Calculated properties

Crystal	System	Theory	Remark	Result
the aqueous cleavage of the Si-Si bond of Si(SiH3)F2-SiH3 (a cluster model of silicon) by water	no further explicit waters, etchant at 1 mol/L, direct path with no adduct	PBE0-D3(BJ)/SMD//B3LYP-D4	this method missed its lab check	Gibbs energy change ΔG for forming the prereaction complex from the separated reactants at 25 °C 14.5 kJ mol⁻¹; G_rel(TS) referenced to separated reactants, Si-O bond making, Si-Si bond breaking plus H transfer, 25 °C 137.9 kJ mol⁻¹; G_rel of the product complex (25 °C, reference: infinitely separated reactants) -86.6 kJ mol⁻¹
O(2×1)/W(110) with threefold-hollow adsorption at θ_O = 0.5	surface W atom (bonded to 2 O and 10 W, and to Cl of the adsorbate; 1.1 Å below the adsorbate-free surface's top heavy atom) beside reacted MoO2Cl2 (split into ClMoO2 (on W) and Cl (on W)), coverage 0.88 per nm²	r²SCAN+rVV10	other products may be lower	shortest W–O bond length 2.05 Å; maximum W–O bond length 2.10 Å; smallest bond length d(W–W) 2.70 Å; length of the longest tungsten–tungsten bond 3.23 Å; distance from surface W to the bonded Cl atom of the adsorbate 2.57 Å
unmodified TiN (100) surface	ordered monolayer of the carboxylic acid C12H22O2 (R-COOH → RCOO* + ½ H2, R = undec-10-enyl), 4.48 molecules per nm², 2 per cell	rev-vdW-DF2	this kind of calculation missed its lab check	monolayer thickness (top atom of the uncoated surface to top atom of the molecules, excluding H) 13.8 Å
hydroxylated alpha-Al2O3 (0001) surface with 15.3 bridging OH groups per square nanometre	reaction O-H* + NiCp2 → O-Ni(C5H5)* + CpH (first ligand exchange), 1.37 nm² cell	r²SCAN+rVV10	-	zero-point vibrational energy (ZPVE) correction to the barrier height, measured from the adsorbed state -0.07 eV; ZPE correction to the transition state energy, referenced to the separated reactants -0.06 eV; zero-point correction to E_ads before reaction 0.02 eV; ΔZPE of reaction (separated reactants → separated products) -0.08 eV